{"compound": "monoclinic GaAl₃As₄", "space_group": "Cc, no. 9", "method": "PET-OMAD-S (machine-learned potential)", "energy relative to the Cm order with 42% unlike pairs [meV/atom]": 0.001}
{"compound": "trigonal Zn₂SeTe", "space_group": "P3m1, no. 156", "method": "HSE06", "theoretical band gap [eV]": 1.43, "lab value": "ZnSe0.5Te0.5 (alloy, F-43m): band gap = 2.3 eV"}
{"compound": "hexagonal W₃Co₃GeSi₂", "space_group": "P-62m, no. 189", "method": "PBE", "volume [Å³/atom]": 13.1}
{"compound": "rhombohedral B₆P", "space_group": "R-3m, no. 166", "system": "at 6 GPa", "method": "PBE", "lowest optical phonon at the zone centre (negative if imaginary) [cm⁻¹]": 329.2}
{"compound": "monoclinic Nb₂CN", "space_group": "Pm, no. 6", "system": "-2% biaxial strain in the (100) plane", "method": "PBEsol", "theoretical band gap [eV]": 0.00}
{"compound": "tetragonal MgCu₂Se₂", "space_group": "P-4m2, no. 115", "method": "PBE+D3(BJ)", "formation energy [eV/atom]": -0.35}
{"compound": "trigonal AlBN₂", "space_group": "P3m1, no. 156", "system": "-1.6% biaxial strain in the (0001) plane", "method": "LDA", "theoretical smallest direct gap [eV]": 5.144}
{"compound": "monoclinic Hf₄ZrO₁₀", "space_group": "C2/m, no. 12", "system": "at 10 GPa", "method": "SevenNet-l3i5 (machine-learned potential)", "volume [Å³/atom]": 10.6}
{"compound": "monoclinic HfO2", "space_group": "P21/c", "method": "GW (G0W0@PBE)", "theoretical band gap [eV]": 5.56, "lab value": "band gap = 5.7 eV (monoclinic)"}
{"compound": "TaMnB4", "space_group": "Pmmm", "method": "PET-OMat-S (machine-learned potential)", "formation energy [eV/atom]": -0.44}
{"compound": "rhombohedral PbSi₄C₃Ge₂", "space_group": "R3m, no. 160", "method": "rev-vdW-DF2", "theoretical band gap [eV]": 0.00}
{"compound": "Mg3SnSe2Te2", "space_group": "Pmmm", "system": "+1.5% uniaxial strain along [001]", "method": "r2SCAN", "volume [Å³/atom]": 25.5}
{"compound": "MgCoTe2", "space_group": "P-4m2", "method": "MACE-MPA-0 (machine-learned potential)", "remark": "not the ground state", "elastic constant C44 [GPa]": 16.63, "Poisson's ratio (Hill average)": 0.328, "longitudinal speed of sound in a polycrystal [km/s]": 3.470, "transverse speed of sound in a polycrystal [km/s]": 1.754, "elastic Debye temperature [K]": 189.0}
{"compound": "trigonal InGaN₂", "space_group": "P3m1, no. 156", "method": "PBE", "volume [Å³/atom]": 13.8}
{"compound": "MnP-type NiSi", "space_group": "Pnma", "system": "at 2 GPa", "method": "PBE", "density of states within about 0.2 eV of the Fermi level [states/eV per atom]": 0.273}
{"compound": "NaCuB2Te4", "space_group": "I422", "system": "at 8 GPa", "method": "vdW-DF", "density of states within about 0.2 eV of the Fermi level [states/eV per atom]": 0.108}